DFT results

* C10H16N2S4 (space group P-1): r²SCAN+rVV10 mean Bader basin volume V_Bader of C 8.5 Å^3, mean Bader basin volume V_Bader of H 6.6 Å^3, mean Bader basin volume V_Bader of N 11.0 Å^3, mean Bader basin volume V_Bader of S 27.0 Å^3
* (NH4)3Zr2(SO4)F9·2H2O (space group C2/m): r²SCAN+rVV10 mean Bader basin volume V_Bader of N 14.2 Å^3, mean Bader basin volume V_Bader of H 2.3 Å^3, mean Bader basin volume V_Bader of Zr 9.3 Å^3, mean Bader basin volume V_Bader of S 3.5 Å^3, mean Bader basin volume V_Bader of O 16.4 Å^3, mean Bader basin volume V_Bader of F 13.4 Å^3
* As3GaNi12 (space group P4/mmm): DFT-r2SCAN mean Bader basin volume V_Bader of Ni 10.5 Å^3, mean Bader basin volume V_Bader of Ga 11.1 Å^3, mean Bader basin volume V_Bader of As 13.8 Å^3
* GaMg4Rh (space group C2/c): DFT-r2SCAN mean Bader basin volume V_Bader of Mg 8.6 Å^3, mean Bader basin volume V_Bader of Rh 38.8 Å^3, mean Bader basin volume V_Bader of Ga 47.1 Å^3